Calculated properties

Q: What does HSE06 hybrid DFT give for NaInS2 (P3m1)?
A: The enthalpy of formation is -0.9 eV/atom.

Q: What does HSE06+BSE give for K4SeSO6 (P3m1) (-2% biaxial strain in the (0001) plane)?
A: The lowest direct exciton binding energy is 2.028 eV, the energy of the first bright exciton is 4.189 eV and the n at 589 nm including e–h interaction is 1.734.

Task: estimate the rVV10 result for BrI$_2$La (Cmcm) (biaxially strained by -3% in the (010) plane).
Answer: strain energy 14.69 meV atom⁻¹ and avg. in-plane stress (+ = tension) -2.198 GPa

Task: estimate the AM05 result for AlInPSb (R3m) (uniaxial ε_[1$\bar{1}$00] = +2.4%, ε$_⊥$ = 0).
Answer: computed energy band gap 0.0 eV

Q: What does r2SCAN meta-GGA give for AsI$_6$InNa$_2$ (R3) (remark: without LO-TO splitting)?
A: The highest phonon wavenumber at q = 0 (without LO–TO splitting) is 154 cm^-1.

Task: estimate the r²SCAN+rVV10 result for Ta2Cr3Mn (R-3m).
Answer: atomic volume 13 A^3/atom

Task: estimate the DFT (PBEsol) result for CHf$_2$S (R$\bar{3}$m).
Answer: incompressibility 177 GPa

Q: What does HSE06 hybrid DFT give for AsNiY (P6$_3$/mmc)?
A: The atomic volume is 18 A^3/atom.